{"compound": "AuInSe2", "space_group": "P-4m2, tetragonal", "method": "MACE-MPA-0+D3(BJ) (machine-learned potential)", "remark": "without LO-TO splitting", "maximum zone-center phonon frequency (no LO-TO splitting) [cm⁻¹]": 185}
{"compound": "Ge7S2Se5", "space_group": "Immm, orthorhombic", "method": "PET-MAD-S 1.6 (machine-learned potential)", "remark": "without LO-TO splitting", "maximum zone-center phonon frequency (no LO-TO splitting) [cm⁻¹]": 229}